Calculations on the etch step Cl2(g) → Cl (on 1 Hf and 1 O) + Cl (on 1 Hf) (Cl2 breaking its Cl-Cl bond) on bare amorphous HfO2 (1.19 nm² cell) with HSE06-D3(BJ)//r2SCAN+rVV10 (remark: not checked against measurements; one patch of a glass that a learned potential made) yield an initial-state adsorption energy E_ads (negative values indicate binding) of -0.74 eV and a product energy with respect to the separated reactants of -1.54 eV.

With rev-vdW-DF2//r2SCAN+rVV10, we obtain for the reaction SiH4(g) + Cl* → H* + SiH3Cl(g) (exchange with a surface group; the two bonds swap partners) at a surface Si atom on Si(001)-(2×1)-Cl surface with the in-plane lattice strained −3.0% from its unstrained value (2.22 nm² supercell) (remark: not checked against measurements) a binding energy before reaction (negative if bound) of -0.11 eV, a net reaction energy including product desorption, from separated reactants to separated products of -0.03 eV and a reaction energy excluding product desorption (separated reactants to adsorbed products) of 0.30 eV.

Calculations on the reaction SiH2Cl2(g) → SiHCl2* + H* (dissociative adsorption) at the two atoms of one dimer (bare Ge and bare Ge) on otherwise H-covered Ge(001)-2×1 (2.56 nm² cell) with HSE06-D3(BJ)//r2SCAN+rVV10 (remark: not checked against measurements) yield a binding energy before reaction (negative if bound) of -0.58 eV and an E_rxn (product vs. separated reactants) of -1.95 eV.

With r2SCAN+rVV10, we obtain for the etch step (*O)2SiF2 + H2O(g) → (*O)SiF2(OH) + *OH (H2O breaking the Si-O back bond; once the site has reacted with 1 HF) on amorphous SiO2 with an OH coverage of 4.1 nm⁻² (initial bond lengths at one Si site: Si–F 1.57 and 1.58 Å, Si–O 1.59 and 1.61 Å, cell area 1.45 nm²) (remark: not checked against measurements; one patch of a glass that a learned potential made; one site of one small amorphous model; the surface is metastable, as it has a lower form) an initial-state adsorption energy E_ads (negative values indicate binding) of -0.72 eV, a product energy with respect to the separated reactants of -0.20 eV and an energy change of reaction from isolated reactants to product, best site found of -0.51 eV.

With HSE06-D3(BJ)//r2SCAN+rVV10, we obtain for the reaction H(g) + H* → H2(g) (abstraction by a radical) at a surface Si atom on H-covered Si(001)-2×1, with one P atom just under the site (2.36 nm² supercell) (remark: not checked against measurements; its electronic state is in doubt) a binding energy before reaction (negative if bound) of -0.02 eV, a net reaction energy including product desorption, from separated reactants to separated products of -2.16 eV and a reaction energy excluding product desorption (separated reactants to adsorbed products) of -2.24 eV.

With r2SCAN+rVV10, we obtain for the reaction Ge2H6(g) → Ge2H5* + H* (dissociative adsorption; Ge2H5 goes to the Ge atom and H to the Si atom) at neighbouring atoms of two dimers in one row (bare Si and bare Ge) on clean Si(001) 2×1 (2.36 nm² supercell) (remark: not checked against measurements) a binding energy before reaction (negative if bound) of -0.70 eV and an E_rxn (product vs. separated reactants) of -2.14 eV.

With RPBE//r2SCAN+rVV10, we obtain for the etch step (*N)2(*NH)Si(OH) + H2O(g) → (*N)2Si(OH)2···*NH2 (H2O adding across the Si-N back bond (to *NH)) on β-Si3N4(0001) slab capped with 6.0 OH/nm² and 6.0 NH/nm² (cell area 1.50 nm²) (remark: not checked against measurements; the surface is metastable, as it has a lower form) a binding energy of the reactant to the surface (negative if bound) of -0.23 eV and an energy of reaction (infinitely separated reactants to product) of 1.66 eV.

With rev-vdW-DF2//r2SCAN+rVV10, we obtain for the reaction Si-H* + Hf(NMe2)4 → Si-Hf(NMe2)3* + HNMe2 (ligand exchange on a hydrogen-ended surface) on 4H-SiC(0001), with one H on each top Si atom (0.98 nm² supercell) (remark: not checked against measurements; on the hexagonally stacked one of this polytype's two terraces) a binding energy before reaction (negative if bound) of -0.56 eV and a net reaction energy including product desorption, from separated reactants to separated products of 0.35 eV.